Computed values

According to rev-vdW-DF2, PdReSe4 in P3m1 (at 0.5 GPa) has a lattice constant a of 3.579 Å, a lattice constant c of 11.27 Å, a density of 8.087 g/cm³, a mean distance to the nearest neighbour of 2.525 Å and a mean distance from the Pd site to its 6 nearest neighbours of 2.500 Å. According to DFT (PBEsol), In2AuGaP4 in Pmm2 has a lattice constant a of 4.030 Å, a lattice constant b of 8.202 Å, a lattice constant c of 5.511 Å, a density of 5.653 g/cm³, a mean distance to the nearest neighbour of 2.405 Å and a shortest distance from Ga to its first shell of neighbours of 2.352 Å. At the DFT (PBEsol) level, In<sub>5</sub>Sb<sub>4</sub>Bi in R3m (+0.8% isotropic strain within the (0001) plane) shows a lattice constant a of 4.681 Å, a lattice constant c of 56.44 Å, a density of 5.908 g/cm³, a mean distance to the nearest neighbour of 2.836 Å, a shortest distance from In to its first shell of neighbours of 2.827 Å and a longest distance from In to its first shell of neighbours of 2.901 Å. According to DFT (PBE), RuRhCo<sub>8</sub> in P3m1 has a lattice constant a of 2.571 Å, a lattice constant c of 20.27 Å, a density of 9.667 g/cm³, a mean distance to the nearest neighbour of 2.491 Å, a shortest distance from Rh to its first shell of neighbours of 2.571 Å and a longest distance from Rh to its first shell of neighbours of 2.609 Å. According to r2SCAN meta-GGA, Cu4In3AlO8 in P2/m (at 2 GPa) has a lattice constant a of 5.529 Å, a lattice constant b of 3.162 Å, a lattice constant c of 11.65 Å, a density of 6.214 g/cm³, a mean distance to the nearest neighbour of 1.900 Å and a shortest distance from O to its first shell of neighbours of 1.833 Å. According to DFT (PBEsol), ZnHgSSe in R3m has a lattice constant a of 4.072 Å, a lattice constant c of 19.95 Å, a density of 6.556 g/cm³, a mean distance to the nearest neighbour of 2.405 Å, a shortest distance from Zn to its first shell of neighbours of 2.307 Å and a longest distance from Zn to its first shell of neighbours of 2.472 Å. At the DFT (PBEsol) level, SnWO<sub>5</sub> in Amm2 shows a lattice constant a of 3.808 Å, a lattice constant b of 3.793 Å, a lattice constant c of 13.55 Å, a density of 6.491 g/cm³ and a mean distance to the nearest neighbour of 1.897 Å. At the DFT (PBEsol) level, PtNi7Ge7Si in Cm (-1.6% biaxial strain in the (001) plane) shows a lattice constant a of 11.35 Å, a lattice constant b of 6.798 Å, a lattice constant c of 5.459 Å, a density of 9.011 g/cm³, a mean distance to the nearest neighbour of 2.326 Å and a shortest distance from Ge to its first shell of neighbours of 2.310 Å. When Fe2TiO5 (pseudobrookite, Cmcm) is measured, the density is 4.406 g/cm³ (X-ray). According to DFT (PBE), ferric titanate in Cmc2<sub>1</sub> has a lattice constant a of 3.738 Å, a lattice constant b of 10.01 Å, a lattice constant c of 9.992 Å, a density of 4.258 g/cm³, a mean distance to the nearest neighbour of 1.928 Å and a shortest distance from Ti to its first shell of neighbours of 1.890 Å. In experiments on SiC (α (6H), P63mc), the density is 3.2 g/cm³. At the DFT (PBEsol) level, B1 silicon carbide shows a lattice constant a of 4.037 Å, a density of 4.048 g/cm³, a mean distance to the nearest neighbour of 2.018 Å, a shortest distance from Si to its first shell of neighbours of 2.018 Å and a longest distance from Si to its first shell of neighbours of 2.018 Å. According to DFT (PBE), La<sub>2</sub>NiZnS<sub>6</sub> in R-3 (under 2 GPa) has a lattice constant a of 6.876 Å, a lattice constant c of 14.30 Å, a density of 5.055 g/cm³, a mean distance to the nearest neighbour of 2.432 Å, a shortest distance from La to its first shell of neighbours of 2.858 Å and a longest distance from La to its first shell of neighbours of 3.598 Å. At the DFT (PBEsol) level, Zr<sub>2</sub>N in P4<sub>2</sub>/mnm shows a lattice constant a of 5.361 Å, a lattice constant c of 3.270 Å, a density of 6.943 g/cm³ and a mean distance to the nearest neighbour of 2.246 Å. At the rev-vdW-DF2 level, Sn2AsBr in Amm2 (-1.5% uniaxial strain along [100]) shows a lattice constant a of 4.191 Å, a lattice constant b of 4.375 Å, a lattice constant c of 12.05 Å, a density of 5.897 g/cm³, a mean distance to the nearest neighbour of 2.844 Å and a shortest distance from As to its first shell of neighbours of 2.643 Å. According to PBE+U, CaAgVF<sub>6</sub> in P-31c has a lattice constant a of 5.711 Å and a lattice constant c of 9.582 Å. According to DFT (PBE), MgNd<sub>4</sub>Co in F-43m has a lattice constant a of 13.98 Å. According to DFT (PBEsol), InAlP<sub>2</sub> in P-4m2 (+2% isotropic strain within the (001) plane) has a lattice constant a of 4.091 Å, a lattice constant c of 11.08 Å, a density of 3.650 g/cm³, a mean distance to the nearest neighbour of 2.452 Å, a shortest distance from Al to its first shell of neighbours of 2.402 Å and a longest distance from Al to its first shell of neighbours of 2.412 Å. At the DFT (PBEsol) level, InTlBi<sub>2</sub> in P3m1 (under 1.5 GPa) shows a lattice constant a of 4.728 Å, a lattice constant c of 7.752 Å, a density of 8.156 g/cm³, a mean distance to the nearest neighbour of 2.891 Å, a shortest distance from Tl to its first shell of neighbours of 2.910 Å and a longest distance from Tl to its first shell of neighbours of 2.931 Å. At the DFT (PBE) level, ScAlN2 in P4/mmm (at 6 GPa) shows a lattice constant a of 3.036 Å, a lattice constant c of 4.312 Å, a density of 4.176 g/cm³, a mean distance to the nearest neighbour of 2.147 Å and a mean distance from the Al site to its 6 nearest neighbours of 2.150 Å. At the r2SCAN meta-GGA level, SrFe2HfO6 in R3 (+1% biaxial strain in the (0001) plane) shows a lattice constant a of 5.434 Å, a lattice constant c of 13.95 Å, a density of 6.615 g/cm³, a mean distance to the nearest neighbour of 2.019 Å, a shortest distance from Sr to its first shell of neighbours of 2.434 Å and a longest distance from Sr to its first shell of neighbours of 2.665 Å. At the DFT (PBE) level, Co<sub>3</sub>PdGeSi<sub>3</sub> in R3 (-3.6% strain applied along the [0001] axis) shows a lattice constant a of 6.523 Å, a lattice constant c of 7.797 Å, a density of 7.630 g/cm³, a mean distance to the nearest neighbour of 2.352 Å, a shortest distance from Si to its first shell of neighbours of 2.332 Å and a longest distance from Si to its first shell of neighbours of 2.977 Å. According to DFT (PBEsol), CrMoN<sub>2</sub> in P-3m1 has a lattice constant a of 2.766 Å, a lattice constant c of 5.354 Å, a density of 8.238 g/cm³ and a mean distance to the nearest neighbour of 2.053 Å. At the r2SCAN meta-GGA level, PbHgS<sub>2</sub> in R-3m (under 1 GPa) shows a lattice constant a of 4.072 Å, a lattice constant c of 19.53 Å, a density of 8.382 g/cm³, a mean distance to the nearest neighbour of 2.825 Å and a mean distance from the S site to its 6 nearest neighbours of 2.861 Å. At the DFT (PBEsol) level, VNbO4 in I41md (spins ferromagnetic) shows a lattice constant a of 6.630 Å, a lattice constant c of 5.899 Å, a density of 5.324 g/cm³ and a mean distance to the nearest neighbour of 1.948 Å. Measurements on unstrained TiCu (amorphous) find a density of 6.25 g/cm³. At the r2SCAN meta-GGA level, TiCu in Amm2 (-1% strain applied along the [100] axis) shows a lattice constant a of 4.379 Å, a lattice constant b of 2.760 Å, a lattice constant c of 14.17 Å, a density of 6.483 g/cm³, a mean distance to the nearest neighbour of 2.612 Å and a shortest distance from Cu to its first shell of neighbours of 2.521 Å.